r2SCAN+SOC predicts that the (101) surface of TaIr2 in I41/amd (7.7 Å film) (remark: doubtful: it includes the strain energy of another functional's geometry) has a surface energy of 3.4 J/m².
rev-vdW-DF2 predicts that a (100)-oriented slab of Ti2RuSi2 (≈9-Å-thick layer with the outermost Ti substituted by V, indices in the ordered crystal's lattice basis) has a calculated band gap of 0.0 eV.
r2SCAN gives a Ba2CaNbO6(010) slab in No. 12 (thickness t = 5.9 Å) a work function of 5.2 eV.
PBEsol gives the (010) surface of TiFeSi in Pnma (7.7 Å film) a calculated band gap of 0.0 eV.